Calculated properties

[r2SCANh] MgTe2O5 [Pbcn] (remark: of the electrons alone, at long wavelengths): refractive index = 1.99, Δn = 0.116
[r2SCAN] C15 ZrFe2: net magnetic moment μ = 1.19 μ_B/atom [observed: saturation moment per atom 1.04 μB (cubic Laves, polycrystal, 4.2 K, saturation magnetization)]
[CAM-B3LYP] H3 Na1 O6 Se2 [No. 14], at the r2SCAN geometry: computed E_gap = 8.97 eV [observed: optical gap 4.95 eV (α, single crystal, 293 K, optical absorption edge)]
[PBE0] CsCl-type TlBr: enthalpy of formation = -0.92 eV/atom [observed: formation enthalpy -41.27 kcal/mol, or -0.8948 eV/atom (298 K)]